{"compound": "Nb2Ni2GeSi", "space_group": "P4mm", "system": "neutral Si-on-Ge antisite, 24-atom cell", "method": "PBEsol", "density of states within about 0.4 eV of the Fermi energy [states/eV per atom]": 0.700}
{"compound": "YRu4As6P6", "space_group": "R-3", "method": "LDA", "density of states within about 0.4 eV of the Fermi energy [states/eV per atom]": 0.268}
{"compound": "Au3In4", "space_group": "C2/m, no. 12", "system": "neutral point defect v_In (10-fold site), calculated in a cell of 28 atoms", "method": "HISS", "density of states within about 0.4 eV of the Fermi energy [states/eV per atom]": 0.310}
{"compound": "ZrCrNi4", "space_group": "F-43m, no. 216", "system": "neutral point defect Ni_Cr, calculated in a cell of 24 atoms", "method": "PBEsol", "remark": "not the ground state", "density of states within about 0.4 eV of the Fermi energy [states/eV per atom]": 1.040, "spin polarization around the Fermi energy [%]": 9.02, "M_tot per cell [μB]": 14.07, "largest single-site spin moment (m_max) [μB]": 3.264}